DFT results

At the DFT-PBEsol level, GaAl2NP2 (Imm2) shows a bulk modulus of 105 GPa. At the TM level, a (010)-oriented surface of In3Ga2P4Sb (Cm, #8) (thickness t = 4.1 Å) shows a VBM depth below vacuum of 5.35 eV. According to MACE-MPA-0 (machine-learned potential), CrPd4 (I4/m, #87) (remark: not the ground state) has a single-crystal elastic constant C44 of 83.83 GPa, a Poisson's ratio (Voigt–Reuss–Hill average) of 0.334, a v_L (polycrystal) of 4.645 km/s, a transverse elastic wave velocity in the polycrystal of 2.317 km/s and a Debye temperature (elastic) of 312.4 K. According to rev-vdW-DF2, neutral interstitial arsenic (As_i) in In5NAs4 (I-4, #82) (30-atom host supercell) has a calculated E_gap (HOMO-LUMO) of 0.000 eV. According to HSEsol, the (10-10) surface of LaNi2Ga (P63/mmc) (10.8 Å film) (remark: doubtful: it includes the strain energy of another functional's geometry) has an E_surf of 1.71 J m-2. According to DFT (r2SCAN), a (10-10)-oriented surface of Zr6RuIn (R-3, #148) (thickness t = 4.7 Å) has a calculated E_gap of 0.00 eV. According to DFT-PBEsol, lead on the gallium site (PbGa) in LaYPd5Ga2 (P4/mmm, #123) (site fraction 1/8) has an energy of substitution of 1.36 eV. According to DFT (r2SCAN), the (101) surface of NbIr2 (I41/amd) (7.7 Å film) has an average DOS within approximately ±0.2 eV of the Fermi level of 0.742 states/eV per atom. At the DFT-PBEsol level, InGaAl4P2As4 (C2/m, #12) shows a formation energy per atom of -0.19 eV atom⁻¹. According to DD-r2SCANH, α-tungstia (P4/nmm, #129) has a calculated largest E_g near the Fermi energy of 2.095 eV and a calculated E_gap (HOMO-LUMO) of 2.095 eV. As measured, WO3 (P21/c) has a band gap of 2.7 eV (indirect). According to SCAN+rVV10, a (100)-oriented surface of CoSb2-type rhodium diphosphide (thickness t = 15.8 Å) has a VBM depth below vacuum of 5.43 eV. According to DFT (r2SCAN), Ba4Cu4Co2O4SeS3 (Amm2, #38) (remark: doubtful: the cells may be in different spin or electronic states, so their differences needn't come from the stated change) has an average DOS within approximately ±0.4 eV of the Fermi level of 0.162 states/eV per atom, a spin polarization near E_F of -61.87 % and an alloy formation enthalpy from the I4/mmm parent compounds Ba2Cu2CoO2S2 and Ba2Cu2CoO2Se2 of 2.586 meV per atom. According to DFT (r2SCAN), Mo3Zn2N (P4132) has a cell length a of 6.770 Å, a calculated density of 9.259 g cm⁻³, a ⟨d_NN⟩ of 2.247 Å and a smallest interatomic separation of 2.116 Å. At the DFT (r2SCAN) level, antimony on the bismuth site (SbBi) in NiBi2 (Pa-3, #205) (site fraction 1/16) shows an average DOS within approximately ±0.4 eV of the Fermi level of 0.462 states/eV per atom. According to r2SCAN+D3(BJ)-ATM, a neutral vacancy on the gallium sublattice (VGa) in Sc2GaAl2N5 (Imm2, #44) (vs. pure elements, 50 atoms/cell) has a formation energy E_f of 7.39 eV. According to MACE-MPA-0 (machine-learned potential), Ti2Nb2Mo2CoCu (P-4m2, #115) has an alloy formation enthalpy from the F-43m parent compounds TiNbMoCo and TiNbMoCu of 9.024 meV per atom.